Computed values

| Compound | Space group | Case | Theory | Remark | Result | experiment |
|---|---|---|---|---|---|---|
| hcp zirconium | - | - | PBE | - | calculated band gap 0.00 eV | band gap 0 eV (hexagonal, a metal, no gap) |
| orthorhombic PtPdSi | Amm2 | - | PBEsol | - | average DOS within approximately ±0.4 eV of the Fermi level 0.202 states/eV per atom | - |
| monoclinic GeSb$_2$Se$_2$Te$_2$ | Cm | - | r2SCAN+rVV10 | doubtful: the gap is so narrow that the bands may be inverted | electron effective mass m* 0.28 mₑ | - |
| PbGe | F-43m | (110) surface, 6.8 Å film | PBE | - | electron work function 4.53 eV | - |